The band of the O-H stretch of hydrogen-bonded OH bonded to Si (the lower in wavenumber of 2 such; one mode per cell) at the reacting site after the step Mg-O-H* + Hf(NMe2)4 → Mg-O-Hf(NMe2)3* + HNMe2 (earlier: MgCp2 binds at O-H and loses Cp as CpH, then H2O replaces the grafted group's Cp with OH, releasing CpH) on alpha-cristobalite SiO₂ (101) surface carrying 4.9 × 10¹⁴ single silanols/cm² (cell area 1.6 nm²) was studied in rev-vdW-DF2 (remark: the product may have lower forms), where its mean length of the bonds involved in the stretch equals 1.027 angstrom.